DFT results

an isolated pair of neutral Si and Mn atoms, lowest electronic state found, classical scattering by the repulsive part of the potential, by centre-of-mass energy by scalar-relativistic CCSD(T) (remark: not checked against measurements; less sure, as one determinant describes the pair poorly) → momentum transfer cross-section σ_mt at a collision energy of 100 eV 2.98 Å², momentum transfer cross-section σ_mt at a collision energy of 300 eV 1.78 Å², momentum transfer cross-section σ_mt at a collision energy of 1000 eV 0.834 Å², momentum transfer cross-section σ_mt at a collision energy of 3000 eV 0.377 Å²